Calculated properties

Within HSE06, a molecule of N2 occupying an interstice in an amorphous oxide of In and Zn in the atomic ratio 2:1 (at a site beside a void where it rests at charge 0 as an N2 molecule, with N bonded to Zn at 2.14 Å, and N bonded to Zn at 2.24 Å, Fermi level at the conduction band minimum, against N2 gas) (remark: a learned potential made the glass; not checked against measurements; without dispersion; one site in one model) is found to have an E_form, charge state 0 of 1.77 eV. SiCl/CoSi2(111) (Si-terminated) was studied in r²SCAN+rVV10//rev-vdW-DF2 (remark: the same calculation in rev-vdW-DF2 missed its lab check), where its formation energy (gas-phase references: SiH4, HCl, H2) equals -1.78 eV.